DFT results

We ran r2SCAN meta-GGA on Mn₂RuGaN (P4/mmm) and found that its 589 nm reflectivity is 45.42 %, its refractive index at a wavelength of 589 nm is 3.275, its absorption index k at 589 nm is 2.393, its refractive index at a wavelength of 193 nm is 1.549 and its absorption index k at 193 nm is 2.370.
When CrMo₃C₂N₂ (P6̄m2) is calculated with r2SCAN meta-GGA, the 589 nm reflectivity is 58.66 %, the refractive index at a wavelength of 589 nm is 3.627 and the refractive index at a wavelength of 193 nm is 2.295.
When Ir₈Ni (I4/mmm) (+2% biaxial strain in the (110) plane) is calculated with DFT (PBEsol), the 589 nm reflectivity is 76.65 %, the refractive index at a wavelength of 589 nm is 2.716 and the refractive index at a wavelength of 193 nm is 0.938.
When SrCaSe4 (P4/nbm) (on the lattice of SrCaTe4) is calculated with GW (G₀W₀@r²SCAN), the 589 nm reflectivity is 15.78 %, the refractive index at a wavelength of 589 nm is 2.318, the absorption index k at 589 nm is 0.000, the refractive index at a wavelength of 193 nm is 2.028 and the absorption index k at 193 nm is 1.470.
We ran G0W0+BSE on Ge₂SiN₄ (I4̄2d) (-1% uniaxial strain along [001]) and found that its 589 nm reflectivity is 14.42 % and its refractive index at a wavelength of 589 nm is 2.224.
We ran r2SCAN meta-GGA on Ga₆P₂AsSb₃ (P3m1) and found that its 589 nm reflectivity is 37.45 %, its refractive index at a wavelength of 589 nm is 4.109, its absorption index k at 589 nm is 0.422, its refractive index at a wavelength of 193 nm is 1.107 and its absorption index k at 193 nm is 2.609.
We ran HSE06 hybrid DFT on AgZn₂GaO₄ (Aem2) and found that its 589 nm reflectivity is 13.42 %, its refractive index at a wavelength of 589 nm is 2.113, its absorption index k at 589 nm is 0.268, its refractive index at a wavelength of 193 nm is 1.996 and its absorption index k at 193 nm is 0.440.
We ran rev-vdW-DF2 on AgInS (Ima2) (on the lattice of AgAuS) and found that its 589 nm reflectivity is 47.85 %, its refractive index at a wavelength of 589 nm is 2.946, its absorption index k at 589 nm is 2.650, its refractive index at a wavelength of 193 nm is 1.196 and its absorption index k at 193 nm is 1.768.
We ran HSE06 hybrid DFT on Ac₂HfN₂O₂ (I4/mmm) and found that its 589 nm reflectivity is 18.11 %, its refractive index at a wavelength of 589 nm is 2.482, its absorption index k at 589 nm is 0.002, its refractive index at a wavelength of 193 nm is 2.266 and its absorption index k at 193 nm is 0.931.
When NbZrAl₄ (F4̄3m) is calculated with MGGAC, the 589 nm reflectivity is 52.44 %, the refractive index at a wavelength of 589 nm is 3.682, the absorption index k at 589 nm is 3.007, the refractive index at a wavelength of 193 nm is 1.374 and the absorption index k at 193 nm is 2.813.
When Ta2MoSiC4 (P3m1) is calculated with r2SCAN meta-GGA, the 589 nm reflectivity is 46.64 %, the refractive index at a wavelength of 589 nm is 2.536, the refractive index at a wavelength of 193 nm is 2.062 and the absorption index k at 193 nm is 2.105.
We ran DFT (PBEsol) on BaAu2Al2 (C2/m) (at 0.5 GPa) and found that its 589 nm reflectivity is 67.06 %, its refractive index at a wavelength of 589 nm is 1.589, its absorption index k at 589 nm is 3.549, its refractive index at a wavelength of 193 nm is 0.903 and its absorption index k at 193 nm is 1.793.
We ran DFT (PBEsol) on HfTaSi₄C₆ (Cm) and found that its 589 nm reflectivity is 29.77 %, its refractive index at a wavelength of 589 nm is 3.330, its absorption index k at 589 nm is 0.465, its refractive index at a wavelength of 193 nm is 2.176 and its absorption index k at 193 nm is 1.595.
We ran DFT (PBEsol) on CrCo₂PdN (P4/mmm) (+2.4% uniaxial strain along [001]) and found that its 589 nm reflectivity is 59.49 %, its refractive index at a wavelength of 589 nm is 2.966, its absorption index k at 589 nm is 3.682, its refractive index at a wavelength of 193 nm is 1.332 and its absorption index k at 193 nm is 2.237.
When AgAuS₂ (C2/m) (+2.25% biaxial strain in the (010) plane) is calculated with PBEsol+D3(BJ), the 589 nm reflectivity is 52.29 %, the refractive index at a wavelength of 589 nm is 2.485, the absorption index k at 589 nm is 2.948, the refractive index at a wavelength of 193 nm is 1.436 and the absorption index k at 193 nm is 2.015.
When Au₅AgP (P4/mmm) is calculated with DFT (PBEsol) (remark: doubtful: two programs disagree under PBEsol), the 589 nm reflectivity is 66.81 %, the absorption index k at 589 nm is 3.784 and the refractive index at a wavelength of 193 nm is 1.239.
We ran r2SCAN meta-GGA on YS₂ (P4₂/mnm) and found that its 589 nm reflectivity is 3.619 %, its refractive index at a wavelength of 589 nm is 1.229, its absorption index k at 589 nm is 0.363, its refractive index at a wavelength of 193 nm is 2.059 and its absorption index k at 193 nm is 0.800.
When AuCu₃ (Pmm2) is calculated with WC, the 589 nm reflectivity is 68.09 %, the refractive index at a wavelength of 589 nm is 1.633, the absorption index k at 589 nm is 3.680, the refractive index at a wavelength of 193 nm is 1.288 and the absorption index k at 193 nm is 1.414.
When RhSbTe (Pmn2₁) is calculated with DFT (PBEsol), the 589 nm reflectivity is 52.75 %, the refractive index at a wavelength of 589 nm is 4.860, the absorption index k at 589 nm is 2.608, the refractive index at a wavelength of 193 nm is 1.493 and the absorption index k at 193 nm is 2.107.
We ran DFT (PBEsol) on K₂BaPtO₄ (I4̄m2) (+2% biaxial strain in the (001) plane, other dimensions held) and found that its 589 nm reflectivity is 10.87 %, its refractive index at a wavelength of 589 nm is 1.372, its absorption index k at 589 nm is 0.729, its refractive index at a wavelength of 193 nm is 2.350 and its absorption index k at 193 nm is 1.148.
When Fe₆GaGe (P6̄m2) (-2% biaxial strain in the (0001) plane) is calculated with DFT (PBEsol), the 589 nm reflectivity is 61.45 %, the refractive index at a wavelength of 589 nm is 3.033, the absorption index k at 589 nm is 3.900, the refractive index at a wavelength of 193 nm is 1.893 and the absorption index k at 193 nm is 2.173.
We ran r2SCAN meta-GGA on NbAg3 (P4/nmm) (-0.5% uniaxial strain along [001]) and found that its 589 nm reflectivity is 66.74 %, its refractive index at a wavelength of 589 nm is 2.089, its absorption index k at 589 nm is 3.948, its refractive index at a wavelength of 193 nm is 1.047 and its absorption index k at 193 nm is 1.774.
When TiZrAl4 (F-43m) is calculated with r2SCAN meta-GGA, the 589 nm reflectivity is 56.53 %, the refractive index at a wavelength of 589 nm is 3.909, the absorption index k at 589 nm is 3.446, the refractive index at a wavelength of 193 nm is 1.239 and the absorption index k at 193 nm is 2.993.
We ran DFT (PBEsol) on Ga4NP3 (P3m1) and found that its 589 nm reflectivity is 30.98 %, its refractive index at a wavelength of 589 nm is 3.495, its absorption index k at 589 nm is 0.223, its refractive index at a wavelength of 193 nm is 1.530 and its absorption index k at 193 nm is 2.795.